With rev-vdW-DF2, we obtain for MoOCl4 adsorbed on W(110), with half a layer of O in threefold hollows (2×1) (coverage 0.88 per nm², intact) (remark: partly dissociated, with a bond stretched by over 18%; at best metastable, as a reacted form is lower in r2SCAN+rVV10; a bond of the surface opens) a shortest Mo-W bond length between adsorbate and surface of 2.79 Å.